{"formula": "cubic Rh", "sg": "Fm3̄m, cubic", "case": "Os substituting for Rh at the (111) coherent twin boundary", "xc": "RPBE on r2SCAN geometries", "remark": "not checked against measurements", "ΔE_seg (site adjacent to the fault plane, nearest position, negative = segregation favored) [eV]": -0.033}
{"formula": "amorphous Al2O3 with 7.2 OH per nm²", "case": "reaction O-H* + WF6 → O-WF5* + HF, 1.11 nm² cell, gas at 10 Pa", "xc": "transition-state theory on HSE06-D3(BJ)//r2SCAN+rVV10", "remark": "r2SCAN+rVV10 missed its lab check on sticking probabilities; a higher saddle may lie on the way; includes a surface proton's move; one patch of a glass that a learned potential made; other bonds change too; the slab has a lower form", "Arrhenius activation energy of the reaction from the adsorbed state at 250 °C [eV]": 1.12, "decadic logarithm of the rate coefficient in s⁻¹ for reaction out of the adsorbed state at 250 °C": 3.2}
{"formula": "clean Mo(110) surface", "case": "S atom (in C6H5S; bonded to C, and to 3 Mo of the surface) of reacted PhSH (split into C6H5S (on Mo) and H (on Mo)), coverage 0.89 per nm²", "xc": "RPBE ΔSCF on r2SCAN+rVV10 geometries", "remark": "its lab check passed, but had no case like this; other products may be lower", "S 2p3/2 binding energy (referenced to the Fermi level, calibrated to one measured line) [eV]": 162.85}
{"formula": "freestanding WS₂ monolayer with adsorbed NH₂", "case": "coverage 0.72 per nm², intact", "xc": "HSE06-D3//r2SCAN+rVV10", "remark": "not checked against measurements", "adsorption energy, defined as E(adsorbate/surface) − E(surface) − E(free adsorbate) [eV]": -0.20}
{"formula": "the reaction CH3* → CH2* + H* on Al-terminated Al3Ta(110)", "xc": "optB88-vdW//rev-vdW-DF2", "remark": "not checked against measurements", "reaction energy relative to isolated adsorbed species, without coadsorbate interactions [eV]": 0.56}
{"formula": "B1 MgO", "case": "O-site Br (Br(O)), charge +1, no free-carrier scattering, 1e20 defects/cm³", "xc": "r2SCAN + T-matrix and Boltzmann transport", "remark": "this method missed its lab check on dopants that give free carriers; the defect's scattering is probably a little low", "lattice thermal conductivity at 300 K with defect scattering from force-constant changes only [W/m·K]": 40.0}
{"formula": "cyclo[C(CHCH₂)CHCHCHCH](ads) on IrAl(110), Al/Ir-terminated", "xc": "RPBE//rev-vdW-DF2", "remark": "the same calculation in rev-vdW-DF2 missed its lab check", "formation energy referenced to gas-phase CH₄ and H₂ [eV]": 8.53}
{"formula": "Hf₀.₅Zr₀.₅O₂, tetragonal, S.G. P42/nmc", "case": "clamped to the polar phase's (101) plane at +2% biaxial strain, in its own lowest orientation, one quasi-random Hf16Zr16O64 cell", "xc": "LDA", "remark": "not checked against measurements; the tetragonal cell is distorted, and is tetragonal only on average", "calculated electronic band gap [eV]": 4.23}
{"formula": "gaseous c-C5F10", "case": "name: decafluorocyclopentane", "xc": "ωB97M-V//ωB97X-D3(BJ)", "F(2p) character of the hole left by vertical ionisation [%]": 57, "C(2p) character of the hole left by vertical ionisation [%]": 36, "proportion of the orbital vacated on vertical ionisation lying outside the occupied shells of the free atoms [%]": 5, "rms radius of the orbital vacated by ionization without geometry relaxation [angstrom]": 1.9}
{"formula": "gaseous Mo(NtBu)F2", "case": "name: (tert-butylimido)difluoromolybdenum", "xc": "r2SCAN-D4//ωB97X-D3(BJ)", "remark": "the singlet is spin-contaminated, so the true gap may differ much", "electronic energy of the singlet state with respect to the triplet state [eV]": 0.13}
{"formula": "gas-phase reaction ZrCl3(NEt2) → ZrCl3(NHEt) + C2H4", "xc": "transition-state theory on CCSD(T)//PBE0-D3(BJ)", "remark": "not checked against measurements", "log10 of the high-pressure-limit unimolecular rate constant k∞ in s⁻¹ at 200 °C": -20.3, "log10 of the high-pressure-limit unimolecular rate constant k∞ in s⁻¹ at 300 °C": -14.3, "log10 of the high-pressure-limit unimolecular rate constant k∞ in s⁻¹ at 400 °C": -10.1}
{"formula": "oxygen vacancy in 2:1:2 amorphous In-Ga-Zn oxide (In:Ga:Zn cation ratio)", "case": "161-atom sample no. 6", "xc": "r2SCAN + transition-state theory", "remark": "a learned potential made the glass; not checked against measurements; corrected for the glass's own relaxation", "log10 of the effective defect diffusivity in cm²/s at 300 °C, Fermi level at the conduction band minimum, including trapping at charge 0": -16.3, "log10 of the effective defect diffusivity in cm²/s at 400 °C, Fermi level at the conduction band minimum, including trapping at charge 0": -14.2}